Computed values

At the DFT (PBEsol) level, tetragonal Ca2IrNi3P4 (space group P-4m2, #115) (P = 4 GPa) shows a volume of 14 Å³/atom. According to DFT (PBEsol), monoclinic Rb3TaSeTe3 (space group Cm, #8) (Cm ordering, 47% unlike pairs) has a volume of 39 Å³/atom. According to MACE-MPA-0 (machine-learned potential), LiBaAgHfS4 (space group P-42c) has a volume of 25 Å³/atom. At the DFT (PBEsol) level, tetragonal Ag5Au2 (space group I4/mmm, #139) (under biaxial strain of +2% in the (100) plane) shows a volume of 17 Å³/atom.